r2SCAN+rVV10 run on Nb₃WMo [I4mm] finished: calculated bandgap = 0.0 eV
HSE06 run on ZnMnGeO₄ [Pnma] finished: maximum on-site magnetic moment = 4.24 μB, saturation magnetization = 0.00 T, min(E_non-FM) − E_FM = -16 meV per magnetic atom
HSE06 run on Mg2HgS3 [Cmc21] finished: cell volume per atom = 24 Å3/atom
r2SCAN run on Ba₃Lu₄O₉ [R32] finished: enthalpy of formation = -3.5 eV atom⁻¹
r2SCAN run on β-rubidium oxalate finished: ε_∞ (r2SCAN) = 2.42
r2SCAN run on SmNi2Sn2 [P4/nmm] finished: density = 8.64 g/cc, energy relative to competing phases = -27 meV atom⁻¹, DOS at the Fermi level = 0.52 per eV per atom
r2SCAN+rVV10 run on MgHgCd₂Se₄ [I4̄2m] finished: compression modulus = 53 GPa
r2SCAN run on MgNb₄O₁₀ [P1], (010) slab (remark: may be polar) finished: surface energy = 1.2 J/m²